According to DFT (r2SCAN), the Ge dangling bond backed by Si_2Ge, with added H, in the interface region of SiO2 on a strain-relaxed Si0.5Ge0.5(001) substrate (0.6 Å into the Si0.5Ge0.5 from interface 2) (remark: one site in one model; this method missed its lab check) has a Ge-H bond distance, charge state 0 of 1.522 Å, an ωe of the Ge-H stretch, charge state 0 of 2149 cm⁻¹, a Ge-H stretching-mode wavenumber including anharmonicity, charge state 0 of 2084 cm⁻¹, a harmonic Ge-D stretch wavenumber at charge state 0 of 1531 cm⁻¹ and an anharmonic Ge-deuterium stretching vibrational frequency in the 0 charge state of 1497 cm⁻¹.